crystal	case	method	remark	relative energy (wurtzite phase = 0) [meV per formula unit]
rock salt GaN with Mg on 6.25% of the cation sites and compensating vacancies on 2.08% of the N sites	stress-free, one quasi-random Ga45Mg3N47 cell	DFT (LDA)	the same calculation in r2SCAN+rVV10 missed its lab check	720.6
layered h-AlN (constrained flat) with 8.33% B on the cation sublattice and the dopants restricted to every other c-plane	stress-free, Al44B4N48 cell	DFT-r2SCAN	not checked against measurements	270.7
sphalerite-structure AlN:In (16.7 at.% of cations)	stress-free, one quasi-random Al40In8N48 cell	DFT-r2SCAN	not checked against measurements	53.1
h-BN-like bulk Al0.67Sc0.33N (layers kept flat) with 18.8% of the cations replaced by Zn and 6.25% of the N atoms removed for charge compensation	stress-free, one quasi-random Al23Sc16Zn9N45 cell	HSE06 on r2SCAN+rVV10 geometries	not checked against measurements	27.1
sphalerite-structure AlN:Ga (8.33 at.% of cations)	stress-free, one quasi-random Al44Ga4N48 cell	DFT (LDA)	not checked against measurements	39.9
layered hexagonal (held flat) AlN with Zn on 25% of the cation sites and W on 8.33% of the cation sites	stress-free, one quasi-random Al32Zn12W4N48 cell	HSE06 on r2SCAN+rVV10 geometries	not checked against measurements; a structure wasn't relaxed in its final electronic state; an electronic state is unsure; a structure has almost no gap, so the k-mesh may be too coarse	217.0
layered hexagonal AlN doped with 50 cat% Ga, held flat	stress-free, one quasi-random Al24Ga24N48 cell	r2SCAN+rVV10	not checked against measurements	394.5
rs-Al0.67Sc0.33N with 16.7 cation% Lu	stress-free, one quasi-random Al24Sc16Lu8N48 cell	HSE06 on r2SCAN+rVV10 geometries	the same calculation in r2SCAN+rVV10 missed its lab check	79.3
Na+Ga co-substituted ZnO in the zinc blende structure (cation site fractions: Na 25%, Ga 25%)	stress-free, one quasi-random Zn24Na12Ga12O48 cell	DFT-PBEsol	not checked against measurements	28.1
rock salt ZnO with uncompensated vacancies on 2.08% of the O sites	stress-free, Zn48O47 cell	HSE06 on r2SCAN+rVV10 geometries	the same calculation in r2SCAN+rVV10 missed its lab check	270.5
layered hexagonal AlN doped with 50 cat% Y, held flat	stress-free, one quasi-random Al24Y24N48 cell	DFT-PBEsol	not checked against measurements	113.6
layered hexagonal (held flat) AlN with Lu on 25% of the cation sites	stress-free, one quasi-random Al36Lu12N48 cell	DFT-PBEsol	not checked against measurements	152.4